With DFT (PBE), we obtain for the (11-20) surface of TiNbCN (R3m) (9.2 Å film) (remark: doubtful: it includes the strain energy of another functional's geometry) a surface formation energy of 2.76 J/m^2.
Calculations on a (11-20)-oriented surface of CdHg2SeTe2 (#156) (d_slab = 9.2 Å) with MACE-MPA-0 (machine-learned potential) yield a surface formation energy of 0.11 J/m^2.
With PET-OMat-S (machine-learned potential), we obtain for a (11-20)-oriented surface of AlGaSb2 (#160) (d_slab = 4.3 Å) a surface formation energy of 0.42 J/m^2.
Calculations on a (001)-oriented surface of insizwaite (Bi2Pt) (d_slab = 10.1 Å) with MACE-MPA-0 (machine-learned potential) yield a surface formation energy of 0.42 J/m^2.